Compound & Symmetry & Case & expt. & Theory & Remark & Result \\
\hline
tetragonal CdS & No. 119 & mercury-for-cadmium substitution, +2% (001) epitaxial strain, dopant fraction 1/16 & - & PBE & - & length of lattice vector a 4.275 angstrom; lattice parameter c 5.765 angstrom; average distance from the dopant site to its 4 nearest neighbors 2.602 angstrom; relative variation of the volume per atom 0.164 % \\
orthorhombic In₄GaPAs₄ & No. 44 & (010) surface, 8.4 Å thick layer & - & SevenNet-0 (machine-learned potential) & - & surface formation energy 0.43 J m-2 \\
monoclinic In₂Ga₂AlPAs₄ & No. 8 & - & - & LDA & doubtful: the result may owe much to the strain of another method's geometry & calculated band gap E_g 0.22 eV \\
rhombohedral MgZnO₂ & No. 166 & (10-10) surface, 4.4 Å thick layer & - & LDA & - & electron affinity (EA) 3.15 eV \\
InAlSbAs & P3m1 & neutral Al vacancy (next to 4 As), 36-atom cell, from the pure elements & - & LDA & doubtful: it includes the strain energy of another functional's geometry & defect formation enthalpy ΔH_f 3.45 eV \\
ZrTi2N3 & I4/mmm & - & - & PBE & - & N(E) within ~0.4 eV of E_F 0.415 states/eV per atom \\
Bi₆Te₅SSe₃ & - & freestanding sheet & - & PET-OMat-S (machine-learned potential) & - & E_form -0.27 eV atom⁻¹ \\
trigonal Ga₂SeS & No. 156 & freestanding sheet, 2L & - & HSE06@PBE & - & calculated band gap E_g 2.58 eV \\
rhombohedral CdHfO₃ & No. 161 & - & - & PBE & - & calculated largest spacing between adjacent energy levels near the Fermi level 2.496 eV; calculated energy gap between occupied and unoccupied states 2.496 eV \\
tetragonal Ca₄SiGe & No. 123 & - & - & PBEsol & - & length of lattice vector a 5.029 angstrom; lattice parameter c 7.113 angstrom \\
orthorhombic CoCuO₄ & No. 65 & (100) surface, 9.1 Å thick layer & - & revPBE & doubtful: the run may have ended in a false, metastable or unconverged electronic or spin state & N(E) within ~0.2 eV of E_F 0.732 states/eV per atom; spin polarization around the Fermi energy 12.02 %; maximum spin magnetic moment on a single atom 1.125 μB \\
monoclinic SiSe₂ & No. 14 & - & SiSe2 (phase not stated): band gap = 2.4 eV & HSE06@PBE & - & calculated largest spacing between adjacent energy levels near the Fermi level 3.261 eV; calculated energy gap between occupied and unoccupied states 3.261 eV \\